First-principles data

| Crystal | Symmetry | Case | Functional | Remark | Lattice part of the thermal conductivity at 300 K with 1 × 10²¹ defects per cm³ [W m-1 K-1] |
|---|---|---|---|---|---|
| 4H-SiC | #186 | platinum incorporated on the silicon sublattice (PtSi), 4H polytype, hexagonal (h) Si site, charge -1, 3 unpaired electrons, no free-carrier scattering, averaged over directions | PBEsol (partly with r2SCAN force constants) + T-matrix and Boltzmann transport | the same calculation in r2SCAN missed its lab check on dopants that give free carriers; the defect's scattering is probably a little low; leaves out scattering by the defect's spin or reorientation; rough, as it's largely extrapolated to long waves; from a small supercell, whose images affect the defect strongly | 33.5 |